Simulation summary

zinc-blende GaAs (F-43m), tantalum interstitial (Ta_i), charge +1, spin 1, about C3v symmetry, nucleus: Ga with 4 As at 2.44 to 2.48 Å, 4.75 Å from the atom with the most spin, mean of 3 alike by HSE (remark: the isotropic part lacks core polarization) => principal ⁶⁹Ga hyperfine value (smallest in size) 5.07 MHz, principal ⁶⁹Ga hyperfine value (middle in size) 5.32 MHz, principal ⁶⁹Ga hyperfine value (largest in size) 6.03 MHz
short-circuited stack of SrO-terminated SrRuO3(001) bottom electrode, tetragonal P4mm BaTiO3 (001) film and Al(001) top electrode, 17-cation-plane film with TiO2 terminations, cubic-perovskite SrRuO3 and fcc Al matched to the film in-plane lattice, sharp interfaces, single domain, P pointing toward the bottom interface, planes counted from the top by r²SCAN+rVV10 (remark: not checked against measurements; an electrode reconstructed) => mean cation Bader charge in cation plane 13 2.28 e, mean cation Bader charge in cation plane 14 1.56 e, mean cation Bader charge in cation plane 15 2.28 e, mean cation Bader charge in cation plane 16 1.56 e, mean cation Bader charge in cation plane 17 2.27 e
ordered Ga0.875Al0.125As (F-43m), chromium incorporated on the aluminum sublattice (Cr_Al), alloy with an ordered atomic arrangement by r²SCAN with HSE06 band edges (remark: this method missed its lab check) => highest stable charge 1 e, lowest stable charge -1 e
α-cristobalite SiO2(101) with 4.9 single silanols per nm², reaction O-AlEt2* + H2O2 → O-AlEt(OOH)* + C2H6 (co-reactant's ligand exchange; following O-H* + AlEt3 → O-AlEt2* + C2H6; the grafted Al is bonded to one O and one OH of the surface), 1.63 nm² cell by r²SCAN+rVV10 (remark: not checked against measurements) => reaction energy (from the separated reactants to the separated products) -1.47 eV, reaction energy (from the separated reactants to the separated products, at the best site found) -1.94 eV, reaction energy (from the separated reactants to the adsorbed products, before desorption) -1.39 eV
a shorted capacitor of tetragonal (P4mm) KNbO3 (001) between LaO-ended LaNiO3(001) electrodes, 17 cation planes thick, ending in NbO2, cubic perovskite LaNiO3 strained to fit the film, started as one domain, polarity named as it started by PBEsol with a finer k-mesh on r²SCAN+rVV10 geometries (remark: the same calculation in HSE06 missed its lab check; the film split into two opposed domains, so its polarization and field are only means; sensitive to the k-mesh; carriers spilled into the film in r2SCAN+rVV10, so barriers and fields reflect a pinned band edge, not the interface; rough, as the potential in the film isn't linear) => electron barrier (interface that the polarization points away from) -0.24 eV, electron barrier (interface that the polarization points toward) -0.37 eV, hole barrier (interface that the polarization points away from) 1.78 eV, hole barrier (interface that the polarization points toward) 1.90 eV
ZnO in the layered hexagonal phase constrained to stay flat, with Se replacing 8.33% of the anions, Zn48O44Se4 supercell, zero stress by HSE06 on r²SCAN+rVV10 geometries (remark: not checked against measurements) => highest filled level relative to the wurtzite phase's (aligned at the anions) -0.02 eV, lowest empty level relative to the wurtzite phase's (aligned at the anions) 0.01 eV
In-Zn-O in the amorphous phase (In:Zn at. ratio 5:1), 11 non-hydroxyl O atoms (those within 4 Å of the defect) at interstitial H (charge +1; as a hydroxyl; nearest metals In at 2.6 Å, In at 2.6 Å, In at 2.6 Å, In at 2.8 Å and Zn at 2.8 Å) by r²SCAN (remark: not checked against measurements; a learned potential made the glass; includes a lasting rearrangement of the glass; without the cell's charged background, about 0.2 eV higher per unit of positive charge) => mean initial-state O 1s binding-energy shift (relative to the same atoms without the defect) -0.06 eV
amorphous multicomponent oxide with In, Ga and Zn cations in a mole ratio of 1:4:1, Zn atom (bonded to 3 O and 1 H; to 4 O without the defect; 1.92 Å from the defect) at an O vacancy holding one H (charge -1; as H on metal; the missing O was bonded to 1 In, 2 Ga and 1 Zn; nearest metals Zn at 2.1 Å, In at 2.2 Å, Ga at 2.2 Å, Ga at 2.8 Å and Zn at 3.1 Å) by LAK on r²SCAN geometries (remark: such values missed their lab check; a learned potential made the glass; it may ionize in a larger cell; metals trap two of the electrons, and in HSE06 such forms are almost never as stable as charge +1) => quadrupole coupling C_Q of ⁶⁷Zn 19.0 MHz
MgO (Fm-3m), rhenium incorporated on the magnesium sublattice (Re_Mg), charge +3, spin 1, about D4h symmetry, nucleus: Mg with 6 O at 2.03 to 2.19 Å, 3.06 Å from the atom with the most spin, mean of 8 alike by PBEsol on HSE06 geometries (remark: the isotropic part lacks core polarization) => isotropic ²⁵Mg hyperfine coupling a -1.54 MHz, axial ²⁵Mg hyperfine coupling b (A∥ = a + 2b) -0.21 MHz
amorphous In2O3, In atom (neighbours O at 2.14, 2.20, 2.20, 2.34 and 2.41 Å; H at 1.79 Å; nearest metal In at 3.18 Å; 1.79 Å from the defect) at an O vacancy holding two H (charge 0; as two H on metals; the missing O was bonded to 3 In; nearest metals In at 2.2 Å, In at 2.3 Å, In at 2.4 Å, In at 3.2 Å and In at 3.2 Å) by r²SCAN ΔSCF (remark: not checked against measurements; a learned potential made the glass) => core-level In 3d binding-energy shift (relative to its element's mean in the defect-free film) 0.07 eV
amorphous Ga2O3, O atom (bonded to 4 Ga at 1.91 to 2.28 Å), quenched, defect-free, sample ID 6 by LAK on r²SCAN geometries (remark: such values missed their lab check; a learned potential made the glass) => quadrupole coupling C_Q of ¹⁷O 3.65 MHz
perovskite SrTiO3 with 1 Ba for Sr and 1 Hf for Ti in 8 formula units, one quasi-random cell, stress-free, space group R3, pseudocubic axes a ≤ b ≤ c by PBEsol on r²SCAN+rVV10 geometries (remark: not checked against measurements) => mean Born effective charge of O along a -3.06 e, mean Born effective charge of O along b -3.06 e, mean Born effective charge of O along c -3.06 e
Ru (P63/mmc), F-H pair (F off-centre on a vacant Ru site and interstitial H), 96-site supercell, 2.23 Å apart, sharing no host neighbours, F beside 3 Ru, H beside 5 Ru by r²SCAN => change in the relaxation volume on pairing -0.5 Å³, largest displacement of a host atom 0.08 Å, Bader charge of F -0.68 e, shortest F-Ru distance 2.11 Å, displacement of F off the lattice site 0.76 Å, Bader charge of H -0.18 e
CuAu-I Ga0.5Al0.5As, cerium incorporated on the aluminum sublattice (Ce_Al), ordered alloy, at the chemical-potential limit that minimizes the defect formation energy, μ_Ce = -3.54 eV and μ_Al = -1.25 eV referenced to the elements by r²SCAN with HSE06 band edges (remark: not checked against measurements) => formation energy with Fermi level at valence band top (charge +1) 2.55 eV, formation energy with Fermi level at valence band top (charge 0) 2.82 eV, formation energy with Fermi level at valence band top (charge -1) 4.98 eV, formation energy with Fermi level at valence band top (charge -2) 7.42 eV, formation energy with Fermi level in mid gap 2.82 eV
clean (110) surface of Ta, reaction Hf(NMe2)4 → Hf(NMe2)3* + NMe2* (dissociative adsorption), lateral cell area of 1.23 nm² by r²SCAN+rVV10 (remark: not checked against measurements) => adsorption energy before reaction (negative if bound) -3.52 eV, reaction energy (from the separated reactants to the product) -3.16 eV, reaction energy (from the separated reactants to the product, at the best site found) -3.77 eV
single interstitial Na atom in a-W39Si23N38, largest-void insertion with ionic relaxation, mean of the per-site values by PBEsol on r²SCAN geometries (remark: not checked against measurements; a learned potential made the glass; the glass settled further at some sites) => solution energy (against bulk Na) -0.43 eV
cleavage of the Si–N bond of the silicon nitride cluster model SiF3-NHSiF3 by H3PO4 in aqueous solution, 3 added explicit waters, c(etchant) = 1 mol/L, along the associative path by ωB97M-V/SMD//B3LYP-D4 (remark: this method missed its lab check) => Gibbs energy of the third intermediate relative to the separated reactants (adduct, 25 °C) -15.1 kJ/mol, Gibbs energy of the fourth transition state relative to the separated reactants (Si-N breaks and H transfer, 25 °C) 0.6 kJ/mol, Gibbs energy of the product complex relative to the separated reactants (25 °C) -15.2 kJ/mol
single interstitial Re atom in a-Ni50Zr50, largest-void insertion with ionic relaxation, mean of the per-site values by PBEsol on r²SCAN geometries (remark: not checked against measurements; a learned potential made the glass) => solution energy (against bulk Re) 0.50 eV
amorphous multicomponent oxide with In, Ga and Zn cations in a mole ratio of 3:1:1, O atom (bonded to 3 In; 2.67 Å from the defect) at an O vacancy holding one H (charge -1; as H on metal; the missing O was bonded to 4 In; nearest metals In at 2.1 Å, In at 2.1 Å, In at 2.5 Å, In at 2.6 Å and In at 2.8 Å) by LAK on r²SCAN geometries (remark: such values missed their lab check; a learned potential made the glass; it may ionize in a larger cell; metals trap two of the electrons, and in HSE06 such forms are almost never as stable as charge +1) => quadrupole coupling C_Q of ¹⁷O 4.21 MHz
niobium diffusing through bulk molybdenum by r²SCAN (remark: this method missed its lab check) => migration barrier of the pair of substitutional Nb and a vacancy on Mo sites 1.39 eV
Ga-Zn-O in the amorphous phase (Ga:Zn at. ratio 5:1), Ga atom (bonded to 4 O; 3.27 Å from the defect) at interstitial H (charge -1; as H on metal; nearest metals Zn at 1.7 Å, Ga at 1.7 Å, Ga at 2.6 Å, Ga at 2.6 Å and Ga at 3.3 Å) by LAK on r²SCAN geometries (remark: such values missed their lab check; a learned potential made the glass; usually not the lowest form at this charge; the sign means little, as η is near 1) => quadrupole coupling C_Q of ⁷¹Ga -12.2 MHz
amorphous In-Zn oxide (In:Zn = 1:5), Zn atom (neighbours O at 1.98, 2.02, 2.04 and 2.25 Å; H at 1.85 Å; nearest metal In at 3.09 Å; 1.85 Å from the defect) at an O vacancy holding one H (charge -1; as H on metal; the missing O was bonded to 2 In and 1 Zn; nearest metals In at 1.7 Å, Zn at 1.8 Å, In at 2.6 Å, Zn at 2.8 Å and In at 3.0 Å) by r²SCAN (remark: such values missed their lab check; a learned potential made the glass; it may ionize in a larger cell; metals trap two of the electrons, and in HSE06 such forms are almost never as stable as charge +1) => quadrupole coupling C_Q of ⁶⁷Zn 9.8 MHz, field-gradient asymmetry η 0.16
In-Zn-O in the amorphous phase (In:Zn at. ratio 2:1), O atom (bonded to 2 In and 1 Zn at 1.98 to 2.24 Å), quenched, defect-free, sample ID 3 by LAK on r²SCAN geometries (remark: such values missed their lab check; a learned potential made the glass) => quadrupole coupling C_Q of ¹⁷O 2.67 MHz
TiSi (Pnma), Au migration by the interstitial mechanism, axes b < c < a by r²SCAN => Bader charge of Au (at the transition state) -1.57 e, magnetic moment of Au (at the transition state) 0 μB, relaxation volume (at the transition state) 29.6 Å³, shortest Au-Si distance (at the transition state) 2.24 Å, shortest Au-Ti distance (at the transition state) 2.30 Å
bare Co(0001), ordered monolayer of the amine C10H6F17N (R-NH2 → RNH2*, R = 1H,1H,2H,2H-perfluorodecyl), 2.72 molecules per nm², 1 per cell by rev-vdW-DF2 (remark: not checked against measurements) => reaction energy per molecule (from the uncoated surface and the gas, negative if favourable) -1.63 eV, reaction energy per area (from the uncoated surface and the gas, negative if favourable) -4.4 eV/nm², work function of the uncoated surface 5.23 eV
In-Zn-O in the amorphous phase (In:Zn at. ratio 1:2), In atom (bonded to 5 O; to 6 O without the defect; 2.55 Å from the defect) at an O vacancy (charge +2; the missing O was bonded to 3 In and 1 Zn; nearest metals In at 2.2 Å, Zn at 2.2 Å, In at 2.5 Å, In at 2.5 Å and Zn at 3.2 Å) by r²SCAN (remark: not checked against measurements; a learned potential made the glass; includes a lasting rearrangement of the glass; without the cell's charged background, about 0.2 eV higher per unit of positive charge; with the core hole its sign may differ) => initial-state In 1s binding-energy shift (relative to its element's mean in the defect-free film) -0.05 eV, initial-state In 1s binding-energy shift (relative to the same atom without the defect) 0.14 eV
Al/P co-doped tetragonal Hf0.5Zr0.5O2 (P42/nmc) with 6.25% Al and 6.25% P on the cation sites, zero pressure, one Hf14Zr14Al2P2O64 SQS by r²SCAN+rVV10 (remark: not checked against measurements; the tetragonal cell is distorted, and is tetragonal only on average) => shortest edge of the pseudocubic cell 5.032 Å, middle edge of the pseudocubic cell 5.061 Å, longest edge of the pseudocubic cell 5.197 Å
O migration (inward) at ZrSi2(021) (Si termination), cell axes with c < a < b, adsorbed O at 4.9 nm⁻² (3/cell), least-bound atom only, rest left on the surface, inward from its best surface site to its best site in the top 2.58 Å by rev-vdW-DF2 + harmonic transition-state theory (remark: not checked against measurements) => log10 of the rate constant in s⁻¹ (200 °C) -5.1, log10 of the rate constant in s⁻¹ (300 °C) -2.0, log10 of the rate constant in s⁻¹ (400 °C) 0.3
a-InGaZnO4 (6.9 OH/nm²), band of the symmetric C-H stretch of CH3 bonded to Sn (3 modes per cell) at the reacting site before the step O-SnMe3* + H2O → O-SnMe2(OH)* + CH4 (earlier: SnMe4 binds at O-H and loses Me as CH4), A_cell = 1.2 nm² by r²SCAN+rVV10 (remark: one small patch, and a learned potential made the glass) => mean length of the stretching bonds 1.092 Å, Cartesian force constant between the bond's two atoms (along the bond) 30.8 eV/Å²
monoclinic ZrO2 (P21/c), Se on O's site, on the O site with 3 Zr neighbours at a mean 2.09 Å, net spin 0 μB at charge +2 and 1 μB at charge +1, in a metastable form at charge +2 by r²SCAN (remark: it has rearranged away from the named sites; one charge is never the lowest (negative U); such energies were too low in their lab check) => vertical emission energy if radiative (electron capture at charge +2) 0.44 eV, vertical photoionization energy (electron release from charge +1) 4.04 eV
Ga-Zn-O in the amorphous phase (Ga:Zn at. ratio 1:2), O atom (bonded to 4 Zn; 2.62 Å from the defect) at an O vacancy (charge +2; the missing O was bonded to 1 Ga and 3 Zn; nearest metals Ga at 2.1 Å, Zn at 2.3 Å, Zn at 2.4 Å, Zn at 2.5 Å and Zn at 3.2 Å) by r²SCAN (remark: such values missed their lab check; a learned potential made the glass) => quadrupole coupling C_Q of ¹⁷O -1.68 MHz, field-gradient asymmetry η 0.60
ligand-exchange pathway from SiBr4 + AlI3 to SiBr3I + AlBrI2 in the gas phase by PBE0-D3(BJ)//ωB97X-D3(BJ) (remark: not checked against measurements) => reaction enthalpy at 298 K 1.7 kJ/mol